First-principles data

Within HSE06 on r²SCAN+rVV10 geometries, a freestanding (111)-oriented monoclinic ZrO<sub>2</sub> (P21/c) thin film with a thickness of 2 cation layers (surface oxygen replaced by fluorine (2 F per O), 4 O exchanged per side per 49 Å²) (remark: not checked against measurements) is found to have a surface energy (mean of both faces, relative to the crystal and free HF and H2O at 0 K) of -0.74 J/m², an energy relative to the bulk monoclinic (P21/c) phase and free HF and H2O at 0 K of -573.2 meV per cation, an energy change from the bare film (per O replaced by 2 F, taking up HF and giving off H2O, negative if favorable) of -1.515 eV, a magnitude of the difference between its faces' vacuum levels of 0.00 eV and a change in ionisation energy from the bare film (from the bulk band edge, mean of both faces) of 2.99 eV. Within PBEsol on r²SCAN+rVV10 geometries, a free-standing (201) film of 8 cation layers cut from antipolar orthorhombic (Pbca) HfO2 (indexed on a 10.0 × 5.2 × 5.0 Å cell, bare) (remark: not checked against measurements) is found to have a surface energy (mean of both faces) of 1.61 J/m², an energy relative to the bulk monoclinic (P21/c) phase of 507.0 meV per cation, an energy of the crystal that it was cut from relative to the bulk monoclinic (P21/c) phase of 42.3 meV per cation and a magnitude of the difference between its faces' vacuum levels of 0.00 eV. a vacuum-separated Hf<sub>0.5</sub>Zr<sub>0.5</sub>O<sub>2</sub> (100) slab containing 6 cation planes and constructed from the non-centrosymmetric orthorhombic structure (space group Pca2_1) (polar axis along c, alternating Hf and Zr planes, 2 HF adsorbed per 26 Å² surface cell on each side) was studied in r²SCAN on r²SCAN+rVV10 geometries (remark: not checked against measurements), where its surface energy (mean of both faces, relative to the crystal and free HF at 0 K) equals -0.93 J/m², its energy relative to the bulk monoclinic (P21/c) phase and free HF at 0 K equals -191.2 meV per cation, its energy of the crystal that it was cut from relative to the bulk monoclinic (P21/c) phase equals 54.6 meV per cation and its energy change from the bare film (per HF taken up, negative if favorable) equals -2.012 eV.